First-principles data

Crystal  Space group  Method  Result
Sc-Al compound ScAl  Pbam  r²SCAN  abs(C$_Q$) for Al 4.10 MHz; position of the highest-frequency peak in the aluminum NQR spectrum 1.17 MHz
Y8As3S4  C2/m  r²SCAN  formation energy per atom -1.94 eV/atom